Calculated properties

Cu2GeS3 (space group Imm2), at 10 GPa by PET-OMAD-S (machine-learned potential) => average volume per atom 16 Å³ per atom
La3IrCuNiAl3 (space group P-62m) by PET-OMat-S (machine-learned potential) => average volume per atom 21 Å³ per atom